| Formula | Theory | Remark | Result |
|---|---|---|---|
| Au adatom on bare TiN(100) | r²SCAN+rVV10 | the program warned about an electronic state | minimum adatom–Ti distance in the ground-state adsorption geometry 2.51 Å; adsorption height at the most stable site, measured from the clean surface's topmost atom 2.54 Å; Bader charge in the most favourable adsorption site -0.60 e; magnitude of the Hirshfeld atomic spin population N↑ − N↓ of the adatom at the minimum-energy site 0.00 μ_B |
| Ru/Ti(0001) (single adatom, 1.5% biaxial tensile strain) | PBEsol | - | adatom–Ti bond length (shortest) at the lowest-barrier diffusion transition state 2.24 Å; perpendicular height at the transition state for the most favourable hop, referenced to the clean surface's highest atom 1.56 Å; abs(m_s) of the adatom from Hirshfeld partitioning, saddle point of the lowest-barrier hop 0.00 μ_B |